Computed values

formula	space group	case	method	result
alpha-aluminum(III) oxide	-	La_Al–La_Al complex, charge -1, spin 1/2, about C1 symmetry, nucleus: O with 4 Al at 1.87 to 2.04 Å, 3.04 Å from the atom with the most spin	hybrid DFT (HSE06)	isotropic ¹⁷O HFCC -18.4 MHz; uniaxial hyperfine constant b of the oxygen-17 nucleus (A∥ = a + 2b) -0.89 MHz; ¹⁷O quadrupolar coupling constant CQ 1.97 MHz; EFG asymmetry parameter η 0.41; integrated spin magnetization in the atom's Voronoi volume 0.016 electrons; integrated s spin density inside the atomic PAW sphere 0.002 electrons
monoclinic hafnium(IV) oxide	P21/c	Zr_Hf–Ta_Hf complex, charge -1, spin 1, about C1 symmetry, nucleus: O with 1 Zr at 2.15 Å, 2 Hf at 2.15 to 2.23 Å and 1 Ta at 2.20 Å, 2.2 Å from the atom with the most spin	PBEsol on HSE06 geometries	isotropic ¹⁷O HFCC 2.37 MHz; uniaxial hyperfine constant b of the oxygen-17 nucleus (A∥ = a + 2b) -2.29 MHz; ¹⁷O quadrupolar coupling constant CQ -1.06 MHz; integrated spin magnetization in the atom's Voronoi volume 0.084 electrons